Formula	Space group	Method	Electron occupation of the 6s subshell per thallium atom	Occupied Tl 6s band center relative to the Fermi level [eV]	Electron occupation of the 6p subshell per thallium atom	Electron occupation of the 5d subshell per cerium atom	Electron occupation of the 4f subshell per cerium atom	Occupied Ce 4f band center relative to the Fermi level [eV]
Tl3Ce2MnS6	C2/m	r2SCAN+rVV10	1.9	-4.73	0.9	2.0	1.1	-0.83